Simulation summary

We ran PBE0-D3(BJ) on r²SCAN+rVV10 geometries on one H2 molecule in vitreous Hf2Si2O5N2 (energetically preferred site in one glass model, centered 2.18 Å from the nearest atom of the unperturbed network, closest approach H–Hf at 2.20 Å) (remark: not checked against measurements; a learned potential made the glass) and found that its dissolution energy (referenced to the free gas, negative if favorable) is -0.15 eV.
We ran hybrid DFT (HSE06) on the P_Si–v_Ge center in zinc blende Si0.5Ge0.5 [F-43m, No. 216] (atomically ordered alloy, net magnetization 1 μB/cell (q = 0), 0 μB/cell (q = -1)) (remark: the same atoms are lower as another defect; such values missed their lab check) and found that its structural relaxation energy of the q = 0 state from the atomic positions of the q = -1 state is 0.18 eV, its electron–phonon coupling strength (Huang–Rhys factor) in charge state 0, from the geometry of charge state -1 is 14, its effective vibrational energy ħΩ of the charge 0 state along the 0/-1 configuration coordinate is 13 meV, its structural relaxation energy of the q = -1 state from the atomic positions of the q = 0 state is 0.39 eV, its electron–phonon coupling strength (Huang–Rhys factor) in charge state -1, from the geometry of charge state 0 is 23 and its effective vibrational energy ħΩ of the charge -1 state along the 0/-1 configuration coordinate is 17 meV.
We ran rev-vdW-DF2 with HSE06 band edges on interstitial Au in cristobalite-like GeSe2 [I-42d] (with the pure elements as reservoirs) (remark: a lower state may be missing; not checked against measurements) and found that its ΔHf (EF = E_VBM + Eg/2) is 0.63 eV and its q minimizing the formation energy E_f(q) at EF = Eg/2 above the VBM is 1 e.
We ran rev-vdW-DF2 on an ordered monolayer of the thiol C7H8S (R-SH → RS* + ½ H2, R = benzyl) on clean Mo(110) single-crystal surface (Γ = 4.77 molecules nm⁻², 2/cell) (remark: this kind of calculation missed its lab check; such changes were mostly too negative) and found that its work function change upon coating is -1.65 eV.
We ran r²SCAN+rVV10//rev-vdW-DF2 on H loss from cyclo[C(CH2CH)CHCHCHCH]* to the surface, giving cyclo[C(CH2C)CHCHCHCH]* + H*, on Ir(100) (remark: the same calculation in rev-vdW-DF2 missed its lab check) and found that its forward activation barrier from the adsorbed reactant is 0.63 eV.
When (001)-oriented polar orthorhombic Hf0.5Zr0.5O2 (space group Pca2_1) between short-circuited oxygen-terminated IrO2(100) electrodes (8 cation planes thick, ordered alloy, rutile IrO2 strained to fit the film, abrupt single-domain model, polarization counted from cubic fluorite, with 1/2 O removed for each outermost cation at its top interface, polarized toward the top interface) is calculated with RPBE on r²SCAN+rVV10 geometries (remark: not checked against measurements; an electrode reconstructed; the film became distorted at an interface; the reference film became distorted at an interface; includes any change in the interface's reconstruction), the energy relative to the stoichiometric interface (O2 reference at 0 K, uncorrected) is 2.29 eV per O removed.
When the point defect Ru_Ti in tetragonal TiSrO3 [I4/mcm, No. 140] (charge +2, spin 1, about C1 symmetry, nucleus: O with 1 Ru at 1.87 Å, 1 Ti at 2.12 Å and 3 Sr at 2.71 to 2.81 Å, 1.87 Å from the atom with the most spin) is calculated with DD-PBE0 on HSE06 geometries (remark: some of the distortion may be the host's own), the ¹⁷O hyperfine coupling (Axx + Ayy + Azz)/3 is -2.55 MHz, the anisotropic ¹⁷O hyperfine coupling constant b (A∥ = a + 2b) is -9.53 MHz and the N↑ − N↓ in the atom's Voronoi cell is 0.089 electrons.
When the band of the antisymmetric Hf-N stretch of N bonded to two C and Hf (mixed with the rock of CH3 bonded to N; symmetric N-C stretch of CH3 bonded to N; one mode per cell) at the reacting site after the step O-H* + HfCp(NMe2)3 → O-Hf(NMe2)3* + CpH on Q³ α-cristobalite SiO2(101) surface (4.9 SiOH nm⁻²) (cell covering 1.6 square nanometres) is calculated with rev-vdW-DF2 (remark: such values missed their lab check in r2SCAN+rVV10; the product may have lower forms), the band position (harmonic approximation) is 517 1/cm.
When the S_N–v_N center in AlN (charge +1, spin 1/2, about C1 symmetry, nucleus: Al with 3 N at 1.88 to 1.90 Å, 2.67 Å from the atom with the most spin) is calculated with r²SCAN on HSE06 geometries, the ²⁷Al nuclear quadrupole coupling constant (NQCC) is 9.08 MHz and the N↑ − N↓ in the atom's Voronoi cell is 0.135 electrons.
We ran harmonic transition-state theory on rev-vdW-DF2 on the elementary step *SiF3N(CH3)2 → *SiF2N(CH3)2 + *F on the Ni/Si-terminated (010) facet of NiSi in the cell setting with b < a < c (remark: this method missed its lab check on barriers) and found that its 200 °C forward rate constant, log10(k/s⁻¹) is 8.2, its 300 °C forward rate constant, log10(k/s⁻¹) is 8.8, its 400 °C forward rate constant, log10(k/s⁻¹) is 9.3, its common logarithm of the rate constant of the back reaction in s⁻¹ per site, at 300 °C and unit coverages is -0.6 and its log10 of the fraction of gas-phase collisions with the surface that lead to reaction at 300 °C is -4.4.
We ran HSE06 ΔSCF on r²SCAN geometries on an O atom (neighbours Zn at 1.90 Å (which has 4 O), Zn at 2.06 Å (4 O), In at 2.15 Å (3 O), In at 2.42 Å (6 O); 2.44 Å from the defect) at an O vacancy with one H 3.5 Å away (charge -1; as H on metal; the missing O was bonded to 1 In and 3 Zn; the metals nearest to the vacant site are In at 1.6 Å, Zn at 1.9 Å, Zn at 2.6 Å, Zn at 2.6 Å and Zn at 3.0 Å) in a-In-Zn-O (cation ratio In:Zn = 1:5) (remark: not checked against measurements; a learned potential made the glass; metals trap two of the electrons, and in HSE06 such forms are almost never as stable as charge +1; includes a lasting rearrangement of the glass; without the cell's charged background, about 0.2 eV higher per unit of positive charge) and found that its O 1s XPS binding energy shift vs. the mean over O atoms in the defect-free film is -0.76 eV.
When an H atom (neighbours Ga at 1.56 Å (which has 3 O); nearest O at 2.37 and 2.48 Å) at an O vacancy holding two H (charge 0; as two H on metals; the missing O was bonded to 2 Ga and 1 Zn; nearest metals Ga at 1.8 Å, Ga at 2.4 Å, Zn at 2.6 Å, Ga at 3.0 Å and Ga at 3.6 Å) in In-Ga-Zn oxide (amorphous, 1:4:1 metal atomic ratio) is calculated with LAK on r²SCAN geometries (remark: such values missed their lab check, which had only other elements; a learned potential made the glass; includes a lasting rearrangement of the glass), the NQCC C_Q for ²H is 0.077 MHz and the electric field gradient asymmetry parameter is 0.15.
When P migration by the interstitial mechanism in Ni2Si [Pnma] (at rest P takes a site of Si and pushes that atom out) is calculated with PBEsol on rescaled r²SCAN geometries (remark: not checked against measurements; the lowest interstitial has a host atom off its site, which may take a high barrier to reach; in the undisturbed crystal it would dissolve less, bind to vacancies more strongly and perhaps move faster; the small cell strains the saddle, raising its energy; reaching this path from the most stable site may cost more), the activation barrier for 3D migration neglecting zero-point vibrational energy is 1.08 eV and the ZPE-corrected 3D migration barrier (ZPE from r2SCAN) is 1.06 eV.
When the point defect Ag_i in CdI2-type HfS2 is calculated with hybrid DFT (HSE06) (remark: a lower state may be missing; this method missed its lab check), the maximum stable charge state, q_max is 1 e and the lowest thermodynamically stable charge state is 0.00 e.
When oxygen-vacancy–sulfur complex near the interface of an amorphous Al2O3 film on amorphous InGaZnO4 (0.4 Å deep in a-Al2O3, measured from interface 2) is calculated with hybrid DFT (HSE06) (remark: one site in one model; includes a wider rearrangement of the stack; a lower state of another sort isn't counted; an unsure charge correction; a lower structure may be missing; the defect moves or rebonds away from this site; its depth differs with its charge; not checked against measurements), the passivation reaction energy with bulk orthorhombic S8 as atom reservoir (exothermic if negative), Fermi level at midgap of amorphous InGaZnO4 is -0.72 eV and the E_pass for H2S passivation with H2 evolution, negative if exothermic, EF = midgap of amorphous InGaZnO4 is -0.29 eV.
When the ligand transfer F* + AlCl(CH3)2 → CH3* + AlFCl(CH3), which hands CH3 to a top Al atom (originally bonded to 6 F; already with 1 CH3 in place of as many F) on α-AlF3(01-12) at its sixfold site (1.92 nm² cell) is calculated with HSE06-D3(BJ)//r²SCAN+rVV10 (remark: r2SCAN+rVV10 missed its lab check on barriers; a lower path may exist; the product has a lower form), the highest overall barrier between any state and a later state, with the desorption step counted is 4.19 eV.
We ran optB88-vdW//rev-vdW-DF2 on the reaction 2 Ni(tmeda)Cl2(g) + 7 Al(C2H5)3(g) → Ni2Al3(s) + 4 Al(C2H5)2Cl(g) + 2 tmeda(g) + 13 C2H4(g) + 13/2 H2(g) (tmeda: tetramethylethylenediamine) (remark: this method missed its lab check, putting depositions too far uphill) and found that its electronic reaction energy ΔEr is 5.15 eV, its reaction Gibbs energy at 200 °C with all gaseous species at partial pressures of 1 bar is -7.35 eV, its reaction Gibbs energy at 300 °C with all gaseous species at partial pressures of 1 bar is -9.54 eV and its reaction Gibbs energy at 400 °C with all gaseous species at partial pressures of 1 bar is -11.71 eV.
We ran ωB97M-V//ωB97X-D3(BJ) on the gas-phase dissociative electron attachment e⁻ + AsMe2(OtBu) → AsMe(OtBu)⁻ + CH3 (remark: not checked against measurements) and found that its thermochemical threshold Eth(0 K) is 1.94 eV.
We ran r²SCAN+rVV10 on P21/c Hf0.75Zr0.25O2 with 6.25% of the cations replaced by Gd, charge-balanced by O vacancies at 1.56% site concentration (zero external stress, random alloy modelled by one Hf23Zr7Gd2O63 SQS) (remark: not checked against measurements) and found that its bulk modulus (Voigt–Reuss–Hill average) is 193 GPa and its polycrystalline shear modulus in the Hill approximation is 94 GPa.
We ran harmonic transition-state theory on optB88-vdW//rev-vdW-DF2 on the conversion of one adsorbed N2H4 to 2 adsorbed NH2 species on the ruthenium (0001) surface precovered by PF3 at an areal density of 2.9 per nm² (1.02 nm² of surface per periodic cell) (remark: the same calculation in rev-vdW-DF2 missed its lab check on clean surfaces' barriers) and found that its 200 °C forward rate constant, log10(k/s⁻¹) is 9.8, its 300 °C forward rate constant, log10(k/s⁻¹) is 10.4, its 400 °C forward rate constant, log10(k/s⁻¹) is 10.8 and its common logarithm of the rate constant of the back reaction in s⁻¹ per site, at 300 °C and unit coverages is -3.8.
When O_i at the tetragonal MoSi2(110)/N-terminated WC-type TaN(0001) coincidence-lattice interface (area per solute 0.71 nm², supercell with 4:9 surface cells, rotation angle 0.1°, in-plane strains in TaN of 2.8% and 2.5%) is calculated with DFT (r2SCAN) (remark: this method missed its lab check; an idealized interface, with no sites tried inside the TaN; the fracture surfaces are metastable; the host has moments that may be an artifact), the ΔW_sep per solute atom (Rice-Wang), solute on the MoSi2 fracture surface, negative for embrittlement is -0.84 eV and the ΔW_sep/A, solute on the MoSi2 fracture surface is -0.19 J/m^2.
When the reaction Sc(OCH3)2* + F* + CH3OH(g) → Sc(OCH3)3* + HF(g) at a top Sc atom (originally bonded to 6 F) on six-coordinated surface site of ScF3(100) (simulation cell with a 1.62 nm² cross-section parallel to the surface) is calculated with r²SCAN+rVV10 (remark: not checked against measurements), the reaction energy of the ligand's uptake is 0.51 eV.
When Se on O's site in monoclinic HfO2 [P21/c] (charge +1, spin 1/2, on the O site with 3 Hf at a mean 2.08 Å, about C1 symmetry, nucleus: O with 3 Hf at 2.08 to 2.16 Å, 3.02 Å from the atom with the most spin) is calculated with hybrid DFT (HSE06) (remark: this charge is never the stable one), the l = 1 component of the spin population in the atom's PAW sphere is 0.019 electrons.
We ran LAK with a full core hole on r²SCAN geometries on an O atom (neighbours Zn at 1.89 Å (which has 3 O), Zn at 1.91 Å (3 O), Zn at 1.95 Å (4 O), Zn at 2.13 Å (4 O); 2.73 Å from the defect) at an O vacancy (charge +2; the missing O was bonded to 1 Ga and 2 Zn; nearest metals Ga at 2.3 Å, Zn at 2.4 Å, Zn at 2.9 Å, Ga at 2.9 Å and Ga at 3.1 Å) in amorphous Ga-Zn oxide (Ga:Zn = 1:1) (1 eV broadening, energy scale calibrated to ZnO's measured peak) (remark: such values missed their lab check; a learned potential made the glass) and found that its X-ray absorption onset E_onset at the O K edge (0.25 Mb criterion) is 531.77 eV, its O K-edge absorption centroid position in the 528–548 eV window is 538.54 eV, its O K-edge NEXAFS peak position (1st of 2) is 533.0 eV and its O K-edge XAS peak position (peak 2 of 2) is 536.6 eV.